Computed values

HSE06 gives NdRh3C (Pm-3m) a undoped carriers of each sign (300 K) of 1.3e+21 per cm³, a undoped carriers of each sign (600 K) of 1.3e+21 per cm³ and a undoped carriers of each sign (900 K) of 1.3e+21 per cm³.
r2SCAN+U gives perovskite neodymium orthochromite a mean phonon frequency (Nd) of 138 cm-1, a mean phonon frequency (Cr) of 328 cm-1 and a mean phonon frequency (O) of 433 cm-1.
r²SCAN gives half-Heusler TiRhSb (F-43m) (remark: without LO-TO splitting) a highest zone-center phonon of 230 cm⁻¹.
r²SCAN gives MgCu2-type BaPd2 a mean on site force constant (Ba) of 69 N/m and a mean on site force constant (Pd) of 80 N/m.